First-principles data

K2UO4 (space group I4/mmm, no. 139)
functional: r²SCAN
energy of a vacancy of O in a face: 4.29 eV